Computed values

monoclinic Ti3Ca2O8 in C2/m | G₀W₀@r2SCAN, before the exciton | one-shot GW bandgap before subtracting the exciton binding energy: 4.89 eV
cubic ordered Hf0.5Ti0.5V2 in F-43m | DFT (PBE) | formation energy per atom: 0.1 eV/atom
orthorhombic CuScSi in Pnma | r2SCAN meta-GGA | formation energy per atom: -0.7 eV/atom
rhombohedral BiAc3Te6 in R-3c | HSE06 hybrid DFT | calculated min. direct gap: 1.54 eV
SrPbO2 in C2/c | HSE06 hybrid DFT | calculated min. direct gap: 2.24 eV
rhombohedral Si2OF6 in R-3 | r2SCAN meta-GGA | D_calc: 2.46 g cm⁻³ | energy relative to competing phases: 2 meV per atom | cohesive energy per atom: 5.26 eV/atom
CoF3 in C2/m | r2SCAN+U | calculated min. direct gap: 2.03 eV
tetragonal BeCu2S2 in I-42d | HSE06 hybrid DFT | formation energy per atom: -0.6 eV/atom